| crystal | space group | case | theory | result |
|---|---|---|---|---|
| La4FeGa3O12 | P-1, No. 2 | - | r2SCAN+U | rms displacement along one axis at 0 K (La) 0.033 Å; rms displacement along one axis at 0 K (Fe) 0.037 Å; rms displacement along one axis at 0 K (Ga) 0.035 Å; rms displacement along one axis at 0 K (O) 0.057 Å |
| Cu2ScAlO4 | P-3m1 | at 300 K | r²SCAN | lattice thermal conductivity (a) 15 W/(m K); lattice thermal conductivity (b) 15 W/(m K); lattice thermal conductivity (c) 25 W/(m K) |